Computed values

O_i in a melt-quenched a-InGaZnO4 model, dT/dt = -3 K/ps during the quench, at a site where it rests at charge 0 as a peroxide ion, with O bonded to Zn at 1.97 Å, Ga at 2.11 Å, In at 2.29 Å, and O bonded to Zn at 2.08 Å, Zn at 2.14 Å by r²SCAN (remark: a learned potential made the glass; not checked against measurements, and a related check on crystals missed; the RPA puts such levels lower in energy; one site in one model; includes a lasting rearrangement of the glass) -> (0/-2) defect level below the bottom of the conduction band 0.85 eV